{"formula": "InGaZnO4 in the amorphous phase", "case": "Zn atom (bonded to 4 O; 2.64 Å from the defect) at an O vacancy (charge 0; the missing O was bonded to 1 Ga and 3 Zn; nearest metals Zn at 1.7 Å, Zn at 1.8 Å, Ga at 1.8 Å, Zn at 2.6 Å and In at 3.4 Å)", "xc": "LAK on r2SCAN geometries", "remark": "such values missed their lab check; a learned potential made the glass", "quadrupole coupling C_Q of ⁶⁷Zn [MHz]": -23.1}